Computed values

Compound	Symmetry	System	Theory	Result
Rb<sub>2</sub>TeN<sub>2</sub>	C2/c, no. 15	Si<sub>N</sub> center, 1 out of 12	LDA	net spin magnetisation per cell 1 μB; largest single-site spin moment (m<sub>max</sub>) 0.254 μB
Ni<sub>2</sub>CuSb	-	film, in (110) orientation,, about 10 Å thick, with gold in place of the outermost copper	r²SCAN	calculated VBM–CBM gap 0.00 eV
NbS<sub>2</sub>Br<sub>2</sub>	C2/m, no. 12	-	LDA	calculated VBM–CBM gap 1.38 eV
V2MoSi	Ama2	neutral Mo vacancy, 32-atom cell	SCAN+rVV10	average DOS within approximately ±0.4 eV of the Fermi level 0.722 states/eV per atom